[SG4] Ni10SSe3Si2 (#38) (remark: doubtful: it includes the strain energy of another functional's geometry): enthalpy of mixing ΔH_mix from the I4/mmm end members Ni5SiSe2 and Ni5SiS2 = -0.680 meV/atom